Simulation summary

Crystal	Symmetry	System	Functional	Remark	E_surf [J/m^2]
ordered Mg₀.₂₅Cd₀.₅Zn₀.₂₅S	Cm	(010) surface plane, slab thickness = 6.0 Å	GGA-PBEsol	-	0.46
δ-WN	-	(112̄0) surface plane, slab thickness = 7.2 Å	GGA-PBE	-	1.77
beta-Cu2HgI4	I-42m	(101) surface, 10.8 Å film	r²SCAN	-	0.11
Cu2Ni3Sn2	C2/m	(001) surface, 4.8 Å film	MACE-MPA-0 (machine-learned potential)	-	1.01
YSc₂N₃	P3̄m1	(101̄0) surface plane, slab thickness = 5.6 Å	GGA-PBEsol	-	3.14
CdZn₂SSe₂	Cm	(010) surface plane, slab thickness = 4.1 Å	LDA	doubtful: it includes the strain energy of another functional's geometry	0.49
MoNiSi	F4̄3m	(110) surface plane, slab thickness = 9.9 Å	PET-OMat-S (machine-learned potential)	-	1.62
Pb3Sn2SSe4	R3m	(11-20) surface, 4.2 Å film	MACE-MPA-0 (machine-learned potential)	-	0.13
cotunnite-type PbF₂	-	(010) surface plane, slab thickness = 3.9 Å	RPBE	doubtful: it includes the strain energy of another functional's geometry	0.06
Ta₂WCN₂	Amm2	(010) surface plane, slab thickness = 13.8 Å	PET-OMAD-S (machine-learned potential)	-	3.27
MoSiC₂	R3m	(112̄0) surface plane, slab thickness = 7.8 Å	GGA-PBE	-	1.83
Li2Pt3B	P4332	(001) surface, 6.8 Å film	BLYP	doubtful: it includes the strain energy of another functional's geometry	1.08